[SevenNet-0 (machine-learned potential)] monoclinic PtPd₃Ge₂ (C2/c), (001)-oriented surface, 3.8 Å film: specific surface energy = 1.1 J/m2
[hybrid DFT (HSE06)] trigonal Ni₃Pt₂Co (P3m1), (11-20)-oriented surface, 7.9 Å film: net magnetic moment μ = 0.9 μB/atom
[hybrid DFT (HSE06)] tetragonal InPd₆Sb (I4/mmm): computed electronic band gap = 0.0 eV
[DFT (r2SCAN)] tetragonal ordered Zr₀.₂Ti₀.₈ (I4/m), (001)-oriented surface, 8.3 Å film: work function = 3.9 eV
[hybrid DFT (HSE06)] CdZnO2 (I-42d), Al substituting for Zn, 1 in 8: computed largest energy gap near the Fermi level = 1.362 eV, computed energy separation between the highest filled and lowest empty states = 0.000 eV
[r2SCAN+D3(BJ)-ATM] hexagonal PdYMg (P-62m), (10-10)-oriented surface, 12.8 Å film: specific surface energy = 1.4 J/m2
[DFT (PBEsol)] monoclinic Ge₂Si₅C (Cm), B substitutional on Si (B_{Si}) (site 4 of 5), 1 in 30: N(E) within ~0.4 eV of E_F = 0.118 states/eV per atom
[hybrid DFT (HSE06)] monoclinic Al₂Ga₂AsSb₃ (Cm), neutral Ga self-interstitial (Gaᵢ), 48-atom cell, from the pure elements (remark: doubtful: it includes the strain energy of another functional's geometry): formation energy = 2.1 eV
[HSEsol] Mn6Ge2P (P-62m), (10-10) surface, 21.9 Å film: net magnetic moment μ = 2.2 μB/atom
[DFT (PBEsol)] tetragonal Ag₄Au (I4/m), (110)-oriented surface, 9.1 Å film: computed electronic band gap = 0.0 eV
[OFR2] hexagonal In₃PtIr₂Mg₃ (P-62m), neutral N in an interstitial position (Nᵢ), 27-atom cell, from the pure elements (remark: doubtful: it includes the strain energy of another functional's geometry): formation energy = 0.8 eV
[HISS+SOC] orthorhombic BiLuO₃ (Pnma), (100)-oriented surface, 12.2 Å film: computed electronic band gap = 3.6 eV
[r2SCAN+rVV10] orthorhombic BiIn₂IrO₈ (Cmmm), (010)-oriented surface, 10.4 Å film (remark: not the ground state): electron affinity χ = 6.3 eV
[DFT (LDA)] alpha-Sn (Fd-3m), Pd substituting for Sn, 1 in 32: N(E) within ~0.4 eV of E_F = 0.263 states/eV per atom
[DFT (PBEsol)] RuPdGeSi (Pmn21), (010) surface, 11.3 Å film: specific surface energy = 2.2 J/m2
[DFT (r2SCAN)] triclinic Ti₅O₉ (P-1), In substitutional on Ti (In_{Ti}) (site 1 of 6), 1 in 10: substitutional energy = 3.9 eV
[DFT (PBEsol)] MgNiN (P4/mmm), (110) surface, 6.6 Å film: ⟨d_NN⟩ = 1.901 angstrom, geometric slab thickness excluding atomic radii = 4.588 angstrom, shortest interatomic distance = 1.770 angstrom
[HISS] SrSnS2 (P21/m): computed electronic band gap = 0.9 eV
[DFT (r2SCAN)] rhombohedral RhTeS₂ (R-3m), (10-10)-oriented surface, 10.2 Å film: N(E) within ~0.2 eV of E_F = 0.313 states/eV per atom
[DD-PBE0] monoclinic AgBaSbSe₃ (P2₁/m), Bi substitutional on Sb (Bi_{Sb}), 1 in 4: computed largest energy gap near the Fermi level = 1.206 eV, computed energy separation between the highest filled and lowest empty states = 1.206 eV
[PET-OMAD-S (machine-learned potential)] alpha-Y, Ta substitutional (Ta_{Y}), 1 in 36: substitutional energy = 1.4 eV
[HSE12s] monoclinic ordered MoS₁.₅Te₀.₅ (C2/m), freestanding sheet, 2 layers: electron affinity χ = 4.7 eV
[DFT (r2SCAN)] orthorhombic AlRu₃Sc₂ (Cmmm), (010)-oriented surface, 19.7 Å film: specific surface energy = 2.1 J/m2
[PET-MAD-S 1.6 (machine-learned potential)] hexagonal Zr₈Sc (P6/mmm), (10-10)-oriented surface, 22.3 Å film: specific surface energy = 2.0 J/m2
[optB86b-vdW] 2H ε-GaSe, B substitutional on Se (B_{Se}) (site 1 of 2), 1 in 16: largest local spin magnetic moment μ_spin = 0.060 Bohr magnetons
[DFT (PBEsol)] 24R-SiC (R3m), Zn substitutional on Si (Zn_{Si}) (site 1 of 8), 4.17% Zn (remark: doubtful: the cell isn't fully relaxed): computed largest energy gap near the Fermi level = 0.782 eV, computed energy separation between the highest filled and lowest empty states = 0.000 eV [observed: undoped SiC (24R, R3m): band gap 2.73 eV (indirect, exciton energy gap (exciton binding energy not added), low temperature, optical absorption and luminescence)]
[hybrid DFT (HSE06)] orthorhombic InZn₂Mg₅ (Fmmm), neutral missing Mg atom (v_{Mg}) (4-fold site), 32-atom cell, from the pure elements (remark: doubtful: it includes the strain energy of another functional's geometry): formation energy = 0.9 eV
[DFT (PBEsol)] rhombohedral Al₄Rh₃ (R-3m), (0001)-oriented surface, 6.7 Å film: work function = 4.3 eV
[DFT (r2SCAN)] Ca2Au3Sn2 (C2/m): length of lattice vector a = 8.318 angstrom, b-axis length = 4.802 angstrom, lattice constant c = 16.27 angstrom
[mBEEF] Y2IrNi (Fm-3m): N(E) within ~0.2 eV of E_F = 0.547 states/eV per atom, mean Fermi velocity ⟨v_F⟩ = 6.068 10⁵ m/s
[MACE-MPA-0 (machine-learned potential)] cubic InAgPdRh (F-43m): lowest q = 0 optical phonon frequency ν_opt (minus sign if imaginary) = 120.7 cm⁻¹
[HISS] monoclinic Mg₈C₈GeN₁₅ (C2/m), far pair: computed largest energy gap near the Fermi level = 1.772 eV, computed energy separation between the highest filled and lowest empty states = 1.423 eV, net spin magnetic moment per cell = 2 Bohr magnetons, largest local spin magnetic moment μ_spin = 0.097 Bohr magnetons